Calculated properties

1. monoclinic Ba2Cu2Cd2O5 (space group C2/m, No. 12): PBEsol volume 14.9 Å³/atom
2. rhombohedral RuCu3Al3 (space group R3m, No. 160): r2SCAN volume 13.4 Å³/atom